Calculations on an O atom (in CH4GaO; bonded to H and Ga, and to Ga of the surface) of the adsorbed product of the step O-GaMe2* + H2O → O-GaMe(OH)* + CH4 (earlier: GaMe3 binds at O-H and loses Me as CH4) on a-InGaZnO4 (6.9 OH/nm²) (coverage 0.86 per nm²) with HSE06 ΔSCF on r2SCAN+rVV10 geometries (remark: not checked against measurements; one small patch, and a learned potential made the glass; the surface is metastable, as it has a lower form; the product may have lower forms) yield an O 1s CLS relative to O coordinated to 2 H in an isolated H2O molecule of -2.21 eV.
With HSE06 ΔSCF on r2SCAN geometries, we obtain for a Zn–H defect pair (Zn_{Al}–H_{i}) in sapphire (Al2O3) (charge 0, atom: O with 3 Al at 1.82 to 1.88 Å and 1 Zn at 2.28 Å, 2.3 Å from the defect) (remark: such values missed their lab check) a binding-energy shift of the O 1s photoemission peak from its position in the defect-free material of -0.49 eV.
With r2SCAN ΔSCF, we obtain for an Al–C defect pair (AlSi–CSi) in α-quartz SiO2 [P3221] (charge -1, atom: O with 1 C at 1.32 Å and 1 Al at 1.77 Å, 1.3 Å from the defect) (remark: such values missed their lab check) a binding-energy shift of the O 1s photoemission peak from its position in the defect-free material of -1.46 eV, an O 1s initial-state CLS vs. defect-free bulk of -1.40 eV and a final-state contribution to the O 1s core-level shift relative to the perfect crystal of -0.06 eV.
Calculations on an O atom (neighbours Zn at 1.90 Å (which has 4 O), Zn at 1.91 Å (4 O), In at 2.00 Å (4 O); 3.73 Å from the defect) at an O vacancy (charge +2; the missing O was bonded to 1 Ga and 2 Zn; nearest metals Ga at 1.8 Å, Zn at 2.6 Å, Zn at 3.0 Å, Zn at 3.3 Å and Zn at 3.5 Å) in amorphous In-Ga-Zn oxide (In:Ga:Zn = 1:3:6) with r2SCAN ΔSCF (remark: not checked against measurements; a learned potential made the glass; includes a lasting rearrangement of the glass; without the cell's charged background, about 0.2 eV higher per unit of positive charge) yield an O 1s BE shift vs. mean O BE of the defect-free film of -0.54 eV.
Calculations on N on O's site next to a vacancy of O in monoclinic HfO2 [P21/c] (charge -1, on the O site with 4 Hf at 2.14 to 2.25 Å, atom: O with 3 Hf at 2.02 to 2.15 Å and 1 N at 2.56 Å, 2.6 Å from the defect) with PBEsol ΔSCF on r2SCAN geometries (remark: such values missed their lab check) yield an O 1s binding energy shift with respect to the corresponding site in the pristine bulk of -0.42 eV and an O 1s XPS chemical shift vs. the mean of all oxygen sites in the defect-free crystal of -0.66 eV.
Calculations on an O atom (neighbours In at 2.10 Å (which has 5 O), In at 2.17 Å (6 O), In at 2.18 Å (4 O), In at 2.42 Å (6 O); 2.59 Å from the defect) at interstitial H (charge -1; as H on metal; nearest metals In at 1.9 Å, In at 2.0 Å, Ga at 2.8 Å, In at 3.0 Å and In at 3.1 Å) in a-In–Ga–Zn–O with cation ratio In:Ga:Zn = 4:1:1 with HSE06 ΔSCF on r2SCAN geometries (remark: not checked against measurements; a learned potential made the glass; usually not the lowest form at this charge; without the cell's charged background, about 0.2 eV higher per unit of positive charge) yield an O 1s BE shift vs. mean O BE of the defect-free film of -0.59 eV.
With HSE06 ΔSCF, we obtain for an O atom (bonded to 2 Si at 1.59 to 1.60 Å with an angle of 167°; 3.0 Å from the defect's centre; 5.9 Å into the amorphous SiO2 from the interface) at interstitial H (charge +1; 5.1 Å into the amorphous SiO2 from the interface) in a stack of SiO2-covered Si(111) (remark: atoms' shifts narrowly missed their lab check; one small model of the interface) a core-level shift (CLS) of O 1s from its mean binding energy inside the pristine (defect-free) amorphous SiO2 of 0.83 eV.
With HSE06 ΔSCF on r2SCAN geometries, we obtain for an O atom (neighbours In at 2.09 Å (which has 5 O), In at 2.13 Å (4 O), In at 2.29 Å (6 O), In at 2.30 Å (6 O); 2.55 Å from the defect) at an O vacancy (charge +2; the missing O was bonded to 3 In; nearest metals In at 2.2 Å, In at 2.5 Å, Ga at 2.7 Å, Zn at 2.7 Å and Zn at 2.8 Å) in a-In–Ga–Zn–O with cation ratio In:Ga:Zn = 2:1:1 (remark: not checked against measurements; a learned potential made the glass; includes a lasting rearrangement of the glass; without the cell's charged background, about 0.2 eV higher per unit of positive charge) an O 1s BE shift vs. mean O BE of the defect-free film of 0.64 eV.
With LAK ΔSCF on r2SCAN geometries, we obtain for an O atom (neighbours Zn at 1.96 Å (which has 5 O), Zn at 2.05 Å (5 O), Zn at 2.05 Å (5 O), In at 2.11 Å (6 O)) in a-In–Ga–Zn–O with cation ratio In:Ga:Zn = 1:3:2 (defect-free, quenched sample 3) (remark: not checked against measurements; a learned potential made the glass) an O 1s BE shift vs. mean O BE of the defect-free film of -0.47 eV.
With r2SCAN ΔSCF on HSE06 geometries, we obtain for an O atom (bonded to 1 H at 1.00 Å and 2 Al at 1.80 to 1.83 Å; bonded to the added H; 2.0 Å into the amorphous Al2O3 from the interface) at an O vacancy with added 2 H (charge +4; 0.3 Å into the amorphous In3GaZn2O8 from the interface) in a stack of a-Al2O3-coated a-In3GaZn2O8 (remark: atoms' shifts narrowly missed their lab check; one small model of the interface; includes a wider rearrangement of the stack; the passivant doesn't stay bonded at the defect; a lower structure may be missing; includes this model's interface dipole) a core-level shift (CLS) of O 1s from its mean binding energy inside the pristine (defect-free) amorphous In3GaZn2O8 of 3.32 eV.
Calculations on an O atom (neighbours In at 2.07 Å (which has 5 O), In at 2.12 Å (5 O), In at 2.16 Å (5 O); 2.6 Å from the defect) at an O vacancy (charge +2; the missing O was bonded to 3 In and 1 Zn; nearest metals Zn at 2.3 Å, In at 2.3 Å, In at 2.4 Å, In at 2.7 Å and Zn at 3.1 Å) in a-In–Ga–Zn–O with cation ratio In:Ga:Zn = 10:1:1 with LAK ΔSCF on r2SCAN geometries (remark: not checked against measurements; a learned potential made the glass; without the cell's charged background, about 0.2 eV higher per unit of positive charge) yield an O 1s BE shift vs. mean O BE of the defect-free film of 0.38 eV.
With RPBE ΔSCF on r2SCAN+rVV10 geometries, we obtain for an O atom (bonded to O, and to Ir of the surface; one of 2 alike) of intact adsorbed O3 on bare Ir(111) (coverage 0.98 per nm²) (remark: not checked against measurements; at best metastable, as a reacted form is lower) an O 1s binding energy shift relative to O bonded to O in gas-phase O3, after adding the work function of the adsorbate-free surface of -5.62 eV.
With HSE06 ΔSCF on r2SCAN geometries, we obtain for an O atom (neighbours Zn at 1.92 Å (which has 4 O), Zn at 1.96 Å (4 O), Zn at 1.97 Å (4 O), Zn at 2.03 Å (4 O)) in a-In–Ga–Zn–O with cation ratio In:Ga:Zn = 1:1:4 (defect-free, quenched sample 4) (remark: not checked against measurements; a learned potential made the glass) an O 1s BE shift vs. mean O BE of the defect-free film of -0.38 eV.
With r2SCAN ΔSCF, we obtain for an O atom (neighbours Ga at 1.84 Å (which has 4 O), Ga at 1.85 Å (4 O), Ga at 1.88 Å (4 O); 3.72 Å from the defect) at an O vacancy holding one H (charge +1; as H on metal; the missing O was bonded to 3 Ga; nearest metals Ga at 1.7 Å, Ga at 1.9 Å, Ga at 2.1 Å, Ga at 3.3 Å and Ga at 3.4 Å) in Ga2O3 (amorphous) (remark: not checked against measurements; a learned potential made the glass; without the cell's charged background, about 0.2 eV higher per unit of positive charge) an O 1s BE shift vs. mean O BE of the defect-free film of 0.64 eV.
Calculations on an Al–H defect pair (Al_{Zr}–H_{i}) in HfZrO4 [Pc] (polar orthorhombic phase, Hf and Zr in alternate (001) planes, charge 0, atom: O with 1 H at 0.98 Å, 1 Al at 1.96 Å, 1 Hf at 2.38 Å and 1 Zr at 2.45 Å, 1.0 Å from the defect) with r2SCAN ΔSCF (remark: such values missed their lab check) yield an O 1s binding energy shift with respect to the corresponding site in the pristine bulk of 1.84 eV, an O 1s XPS chemical shift vs. the mean of all oxygen sites in the defect-free crystal of 1.62 eV, an initial-state term of ΔEB(O 1s) (defective minus perfect crystal, same site) of 1.07 eV and a final-state term of the O 1s CLS (referenced to the equivalent site in the defect-free bulk) of 0.77 eV.